Compound & Space group & Case & Functional & Remark & Result \\
\hline
α-quartz silicon dioxide & - & Os at the Si position (Os$_{Si}$), net spin 3 μB at charge -1 and 2 μB at charge -2, in a metastable form at charge -1 & HISS & such values missed their lab check & Franck–Condon relaxation energy in charge state -1 after a vertical transition from charge state -2 1.43 eV; Huang–Rhys factor in charge state -1, starting from the geometry of charge state -2 59; effective phonon energy at charge -1, -1/-2 configuration coordinate 19 meV; Franck–Condon relaxation energy in charge state -2 after a vertical transition from charge state -1 1.34 eV; Huang–Rhys factor in charge state -2, starting from the geometry of charge state -1 38; effective phonon energy at charge -2, -1/-2 configuration coordinate 29 meV \\
4H-silicon carbide & P6$_3$mc & Be at the Si position (Be$_{Si}$), on the hexagonal site of Si, net spin 1 μB at charge -1 and 0 μB at charge -2 & DFT (r2SCAN) & from an extrapolated curve; such values missed their lab check & Franck–Condon relaxation energy in charge state -1 after a vertical transition from charge state -2 0.35 eV; Huang–Rhys factor in charge state -1, starting from the geometry of charge state -2 5.9 \\
m-hafnium dioxide & - & complex of the O vacancy and Sn at the Hf position (V$_{O}$–Sn$_{Hf}$), on the O site with 3 Hf neighbours at a mean 2.08 Å, net spin 0 μB at charge 0 and 1 μB at charge -1 & hybrid DFT (HSE06) & such values missed their lab check & Franck–Condon relaxation energy in charge state 0 after a vertical transition from charge state -1 0.95 eV; Huang–Rhys factor in charge state 0, starting from the geometry of charge state -1 29; effective phonon energy at charge 0, 0/-1 configuration coordinate 26 meV; Franck–Condon relaxation energy in charge state -1 after a vertical transition from charge state 0 1.01 eV; Huang–Rhys factor in charge state -1, starting from the geometry of charge state 0 34; effective phonon energy at charge -1, 0/-1 configuration coordinate 24 meV \\
wurtzite aluminum nitride & P6$_3$mc & complex of the Al vacancy and Y at the Al position (V$_{Al}$–Y$_{Al}$), net spin 2 μB at charge +1 and 3 μB at charge 0, in a metastable form at charge 0 & DD-r2SCAN & the same atoms are lower as another defect; a lower electronic state was found; such values missed their lab check & Franck–Condon relaxation energy in charge state +1 after a vertical transition from charge state 0 1.28 eV; Huang–Rhys factor in charge state +1, starting from the geometry of charge state 0 27; effective phonon energy at charge +1, +1/0 configuration coordinate 44 meV; Franck–Condon relaxation energy in charge state 0 after a vertical transition from charge state +1 1.25 eV; Huang–Rhys factor in charge state 0, starting from the geometry of charge state +1 25; effective phonon energy at charge 0, +1/0 configuration coordinate 45 meV \\